Computed values

detailed balance with unit sticking on optB88-vdW//rev-vdW-DF2 run on cyclo[CH2CH2CH2CH2CHCH] adsorbed on Mo(111) (remark: the same calculation in rev-vdW-DF2 missed its lab check on binding energies) finished: log10(k_des/s⁻¹) at 200 °C = 1.4, log10(k_des/s⁻¹) at 300 °C = 4.3, log10(k_des/s⁻¹) at 400 °C = 6.3
detailed balance with unit sticking on rev-vdW-DF2 run on O₂ on the Si-terminated C49-TiSi₂(021) surface (a < c < b) (remark: this method missed its lab check on binding energies; some starts fell apart, so it may be short-lived) finished: log10(k_des/s⁻¹) at 200 °C = -12.9, log10(k_des/s⁻¹) at 300 °C = -7.8, log10(k_des/s⁻¹) at 400 °C = -4.3
detailed balance with unit sticking on rev-vdW-DF2 run on SiBr₂Cl₂ surface species on an MoSi₂(112) slab (tetragonal, Si-terminated) (remark: this method missed its lab check on binding energies) finished: log10(k_des/s⁻¹) at 200 °C = 12.4, log10(k_des/s⁻¹) at 300 °C = 13.1, log10(k_des/s⁻¹) at 400 °C = 13.5
detailed balance with unit sticking on r²SCAN+rVV10//rev-vdW-DF2 run on SiCl₄ adsorbate on the Ni/Si-terminated NiSi(111) facet (remark: the same calculation in rev-vdW-DF2 missed its lab check on binding energies) finished: log10(k_des/s⁻¹) at 200 °C = 11.7, log10(k_des/s⁻¹) at 300 °C = 12.3, log10(k_des/s⁻¹) at 400 °C = 12.7
detailed balance with unit sticking on rev-vdW-DF2 run on cyclo[CH(SiI₃)CHCHCHCH]* on Si-terminated PtSi(011) (lattice axes b < a < c) (remark: this method missed its lab check on binding energies) finished: log10(k_des/s⁻¹) at 200 °C = -4.2, log10(k_des/s⁻¹) at 300 °C = 0.0, log10(k_des/s⁻¹) at 400 °C = 2.9
detailed balance with unit sticking on r²SCAN+rVV10//rev-vdW-DF2 run on TaI₄ adspecies on the Al termination of Al₃Ta(110) (remark: the same calculation in rev-vdW-DF2 missed its lab check on binding energies) finished: log10(k_des/s⁻¹) at 200 °C = -18.3, log10(k_des/s⁻¹) at 300 °C = -12.0, log10(k_des/s⁻¹) at 400 °C = -7.6
detailed balance with unit sticking on r²SCAN+rVV10//rev-vdW-DF2 run on CH₃I adsorbate on the Co/Si-terminated CoSi(100) facet (remark: the same calculation in rev-vdW-DF2 missed its lab check on binding energies; the slab's lower magnetic state isn't used) finished: log10(k_des/s⁻¹) at 200 °C = 3.8, log10(k_des/s⁻¹) at 300 °C = 5.7, log10(k_des/s⁻¹) at 400 °C = 7.0
detailed balance with unit sticking on rev-vdW-DF2 run on SiBr3CH3 adsorbed on Si-terminated TaSi2(10-12) (remark: this method missed its lab check on binding energies) finished: log10(k_des/s⁻¹) at 200 °C = 12.0, log10(k_des/s⁻¹) at 300 °C = 12.8, log10(k_des/s⁻¹) at 400 °C = 13.3
detailed balance with unit sticking on rev-vdW-DF2 run on Ru(EtCp)2 adsorbed on Ru(10-15) (remark: this method missed its lab check on binding energies) finished: log10(k_des/s⁻¹) at 200 °C = -16.8, log10(k_des/s⁻¹) at 300 °C = -10.9, log10(k_des/s⁻¹) at 400 °C = -6.7
detailed balance with unit sticking on r²SCAN+rVV10//rev-vdW-DF2 run on PH₃ adspecies on the Si termination of CoSi₂(111) (remark: the same calculation in rev-vdW-DF2 missed its lab check on binding energies) finished: log10(k_des/s⁻¹) at 200 °C = 0.9, log10(k_des/s⁻¹) at 300 °C = 3.6, log10(k_des/s⁻¹) at 400 °C = 5.5
detailed balance with unit sticking on r²SCAN+rVV10//rev-vdW-DF2 run on BH₂Cl adsorbed on the Co (0001) facet (remark: the same calculation in rev-vdW-DF2 missed its lab check on binding energies) finished: log10(k_des/s⁻¹) at 200 °C = -6.0, log10(k_des/s⁻¹) at 300 °C = -2.0, log10(k_des/s⁻¹) at 400 °C = 0.8
detailed balance with unit sticking on optB88-vdW//rev-vdW-DF2 run on RuF₃ on Ru/Si-terminated RuSi(110) (CsCl prototype) (remark: the same calculation in rev-vdW-DF2 missed its lab check on binding energies) finished: log10(k_des/s⁻¹) at 200 °C = -21.7, log10(k_des/s⁻¹) at 300 °C = -14.6, log10(k_des/s⁻¹) at 400 °C = -9.6
detailed balance with unit sticking on r²SCAN+rVV10//rev-vdW-DF2 run on SiH₃Cl adsorbed on the Cu (111) facet (remark: the same calculation in rev-vdW-DF2 missed its lab check on binding energies) finished: log10(k_des/s⁻¹) at 200 °C = 7.6, log10(k_des/s⁻¹) at 300 °C = 9.1, log10(k_des/s⁻¹) at 400 °C = 10.1
detailed balance with unit sticking on optB88-vdW//rev-vdW-DF2 run on Si₂H₆ on the silicon-terminated IrSi(011) surface, Miller index referred to axes b < a < c (remark: the same calculation in rev-vdW-DF2 missed its lab check on binding energies; some starts fell apart, so it may be short-lived) finished: log10(k_des/s⁻¹) at 200 °C = 10.9, log10(k_des/s⁻¹) at 300 °C = 11.6, log10(k_des/s⁻¹) at 400 °C = 12.1
detailed balance with unit sticking on rev-vdW-DF2 run on Rh(acac)3 adsorbed on Rh(211), acac: acetylacetonate (remark: this method missed its lab check on binding energies) finished: log10(k_des/s⁻¹) at 200 °C = -9.1, log10(k_des/s⁻¹) at 300 °C = -3.9, log10(k_des/s⁻¹) at 400 °C = -0.2
detailed balance with unit sticking on rev-vdW-DF2 run on Si2Cl6 adsorbed on Si/Ti-terminated Ti5Si3(0001) (remark: this method missed its lab check on binding energies; the program warned about an electronic state; some starts fell apart, so it may be short-lived) finished: log10(k_des/s⁻¹) at 200 °C = 5.7, log10(k_des/s⁻¹) at 300 °C = 7.7, log10(k_des/s⁻¹) at 400 °C = 9.0
detailed balance with unit sticking on rev-vdW-DF2 run on C₂H₆ adsorbed on the W (110) facet (remark: this method missed its lab check on binding energies) finished: log10(k_des/s⁻¹) at 200 °C = 11.8, log10(k_des/s⁻¹) at 300 °C = 12.1, log10(k_des/s⁻¹) at 400 °C = 12.3
detailed balance with unit sticking on RPBE//rev-vdW-DF2 run on AlH₂Cl adsorbed on the Ir (111) facet (remark: the same calculation in rev-vdW-DF2 missed its lab check on binding energies; a bond is so stretched that an adsorbate may be little more than its pieces) finished: log10(k_des/s⁻¹) at 200 °C = -19.1, log10(k_des/s⁻¹) at 300 °C = -12.9, log10(k_des/s⁻¹) at 400 °C = -8.6
detailed balance with unit sticking on rev-vdW-DF2 run on Al(acac)I2 adsorbed on Al/Rh-terminated RhAl(110), acac: acetylacetonate (remark: this method missed its lab check on binding energies; an adsorbate has partly split; some starts fell apart, so it may be short-lived) finished: log10(k_des/s⁻¹) at 200 °C = -14.2, log10(k_des/s⁻¹) at 300 °C = -8.7, log10(k_des/s⁻¹) at 400 °C = -4.8
detailed balance with unit sticking on r²SCAN+rVV10//rev-vdW-DF2 run on H₂ adsorbate on the N/Ti-terminated TiN(100) facet (remark: the same calculation in rev-vdW-DF2 missed its lab check on binding energies) finished: log10(k_des/s⁻¹) at 200 °C = 12.6, log10(k_des/s⁻¹) at 300 °C = 12.7, log10(k_des/s⁻¹) at 400 °C = 12.8
detailed balance with unit sticking on rev-vdW-DF2 run on surface-bound Al(CH₃CH(CH₃)O)I2 on the (110) facet of gamma-phase TiAl terminated by aluminum atoms (remark: this method missed its lab check on binding energies; some starts fell apart, so it may be short-lived) finished: log10(k_des/s⁻¹) at 200 °C = -10.5, log10(k_des/s⁻¹) at 300 °C = -5.4, log10(k_des/s⁻¹) at 400 °C = -1.9
detailed balance with unit sticking on r²SCAN+rVV10//rev-vdW-DF2 run on SiHI₃ adsorbed on Ni-terminated δ-Ni₂Si(100) (axes b < a < c) (remark: the same calculation in rev-vdW-DF2 missed its lab check on binding energies; some starts fell apart, so it may be short-lived) finished: log10(k_des/s⁻¹) at 200 °C = -10.2, log10(k_des/s⁻¹) at 300 °C = -5.5, log10(k_des/s⁻¹) at 400 °C = -2.2